DFT results

Formula	Space group	Functional	Result
ordered Rb2Zn0.5Cd0.5Ge0.5Sn0.5	Cm	r2SCANh	calculated smallest direct gap 1.032 eV
Ag2TeI6	R-3	rVV10	hole effective mass (harmonic mean over directions) 0.900 m_0; GH 8.17 GPa; Hill-averaged Young's modulus 21.74 GPa; C11 36.49 GPa; C12 17.47 GPa